- dicobalt hexacarbonyl tert-butylacetylene adsorbed on bare monoclinic HfO2(-111), coverage 0.76 per nm², reacted: 3 of its O on 1 Hf, 1 of its Co on 1 O, rearranged, and in the adsorbate 1 Co-C bond opened and 1 C-C and 2 Co-C bonds formed: r2SCAN+rVV10 (remark: not checked against measurements; other products may be lower) adsorption energy of the reacted state relative to the gas-phase molecule (negative if exothermic) -2.33 eV
- SiH3(NiPr2)/a-SiO2 (dried surface, strained exposed Si, 1.4 free OH nm⁻²), coverage 0.69 per nm², reacted: split into SiC6H16N (on O) and H (on Si), 1 Si-H bond opened: HSE06-D3//r2SCAN+rVV10 (remark: the same calculation in r2SCAN+rVV10 missed its lab check; one small patch, and a learned potential made the glass; the surface is metastable, as it has a lower form; other products may be lower) adsorption energy of the reacted state relative to the gas-phase molecule (negative if exothermic) -3.55 eV
- adsorbed SiH4 on bare amorphous InGaZnO4, coverage 0.86 per nm², reacted: split into SiH3 (on O) and H (on Ga), 1 Si-H bond opened: r2SCAN+rVV10 (remark: not checked against measurements; one small patch, and a learned potential made the glass; other products may be lower) adsorption energy of the reacted state relative to the gas-phase molecule (negative if exothermic) -2.08 eV
- InCl3 adsorbed on bare Co(0001), coverage 1.19 per nm², reacted: split into In (on Co) and 3 × Cl (on Co), 3 In-Cl bonds opened: r2SCAN+rVV10 (remark: this method missed its lab check; counts from the monomer, though the vapour can be largely dimers; other products may be lower) adsorption energy of the reacted state relative to the gas-phase molecule (negative if exothermic) -4.45 eV